La<sub>5</sub>InSn<sub>3</sub> (P6<sub>3</sub>/mcm)
functional: DFT-r2SCAN
mean atoms-in-molecules (AIM) charge on La: 1.18 e
mean atoms-in-molecules (AIM) charge on In: -0.72 e
mean atoms-in-molecules (AIM) charge on Sn: -1.73 e

Rb<sub>2</sub>BaMo<sub>2</sub>O<sub>8</sub> (R-3m)
functional: DFT-r2SCAN
mean atoms-in-molecules (AIM) charge on Rb: 0.89 e
mean atoms-in-molecules (AIM) charge on Ba: 1.69 e
mean atoms-in-molecules (AIM) charge on Mo: 2.66 e
mean atoms-in-molecules (AIM) charge on O: -1.10 e

Co<sub>2</sub>Ir<sub>3</sub>Pt<sub>2</sub> (Cmmm)
functional: DFT-r2SCAN
mean atoms-in-molecules (AIM) charge on Co: 0.55 e
mean atoms-in-molecules (AIM) charge on Ir: -0.16 e
mean atoms-in-molecules (AIM) charge on Pt: -0.30 e

C<sub>10</sub>H<sub>8</sub>N<sub>2</sub> (P2<sub>1</sub>/c)
functional: r2SCAN+rVV10
mean atoms-in-molecules (AIM) charge on C: 0.27 e
mean atoms-in-molecules (AIM) charge on H: 0.06 e
mean atoms-in-molecules (AIM) charge on N: -1.61 e

CaBi2F11 (Ibam)
functional: DFT-r2SCAN
mean atoms-in-molecules (AIM) charge on Ca: 1.75 e
mean atoms-in-molecules (AIM) charge on Bi: 2.84 e
mean atoms-in-molecules (AIM) charge on F: -0.68 e

Ni<sub>7</sub>GaSi<sub>2</sub> (I4/mmm)
functional: DFT-r2SCAN
mean atoms-in-molecules (AIM) charge on Ni: -0.24 e
mean atoms-in-molecules (AIM) charge on Ga: 0.41 e
mean atoms-in-molecules (AIM) charge on Si: 0.63 e

Cs<sub>2</sub>WO<sub>4</sub> (Pnma)
functional: DFT-r2SCAN
mean atoms-in-molecules (AIM) charge on Cs: 0.89 e
mean atoms-in-molecules (AIM) charge on W: 2.85 e
mean atoms-in-molecules (AIM) charge on O: -1.16 e

SrPdSb<sub>2</sub> (Cmcm)
functional: r2SCAN+rVV10
mean atoms-in-molecules (AIM) charge on Sr: 1.43 e
mean atoms-in-molecules (AIM) charge on Pd: -0.70 e
mean atoms-in-molecules (AIM) charge on Sb: -0.37 e